First-principles data

compound  symmetry  case  method  result
WMoTe4  -  sheet, +1.5% uniaxial strain along a shortest lattice vector  Stillinger-Weber (force field)  strain energy E_s 2.089 meV per atom; σ_2D (uniaxial, tensile positive) 1.201 N/m
cubic BaCaTi2O6  Fm-3m  biaxially strained by +2.4% in the (001) plane  PET-OMat-S+D3(BJ) (machine-learned potential)  strain energy E_s 14.31 meV per atom; half-trace of the in-plane stress tensor (compression negative) 7.457 GPa
LiNbO3-type MnSnO3  -  biaxially strained by -4.5% in the (0001) plane  rigid-ion Morse (force field)  strain energy E_s 45.73 meV per atom; half-trace of the in-plane stress tensor (compression negative) -14.32 GPa
monoclinic ordered Sn0.5Ge0.5Te  Pm  biaxially strained by +3% in the (001) plane  GGA-PBE  strain energy E_s 12.65 meV per atom; half-trace of the in-plane stress tensor (compression negative) 1.994 GPa
rhombohedral Cd5Zn3SSe7  R3m  biaxially strained by -3.6% in the (0001) plane  GGA-PBEsol  strain energy E_s 21.36 meV per atom; half-trace of the in-plane stress tensor (compression negative) -3.686 GPa
rhombohedral Ag6BiSbSe6  R3  strained +4.5% in shear between [11-20] and [1-100]  SevenNet-0 (machine-learned potential)  strain energy E_s 0.263 meV per atom; σ_shear 0.030 GPa
orthorhombic GeO2  Pccn  biaxially strained by +1.5% in the (001) plane  GGA-PBEsol  strain energy E_s 2.372 meV per atom; half-trace of the in-plane stress tensor (compression negative) 1.679 GPa
Co9PtNi2  P4/mmm  +1.5% biaxial strain in the (001) plane  EAM (force field)  strain energy E_s 2.087 meV per atom; half-trace of the in-plane stress tensor (compression negative) 1.845 GPa
MoSe2  -  sheet, in-plane strain: -1%, biaxial  r²SCAN  strain energy E_s 3.148 meV per atom; mean normal membrane stress (tension positive) -1.503 N/m
monoclinic Si2CGe  Pm  -2.25% biaxial (001) strain at constant perpendicular cell length  PET-MAD-S 1.6 (machine-learned potential)  strain energy E_s 15.38 meV per atom; half-trace of the in-plane stress tensor (compression negative) -7.705 GPa
trigonal NbSeTe  P3m1  biaxially strained by +2.25% in the (0001) plane  PBE+D3(BJ)  strain energy E_s 10.87 meV per atom; half-trace of the in-plane stress tensor (compression negative) 3.372 GPa
KNaPbN2  P-4m2  +0.75% uniaxial strain along [110]  GGA-PBE  strain energy E_s 0.269 meV per atom; σ_uniaxial (tensile > 0) 0.703 GPa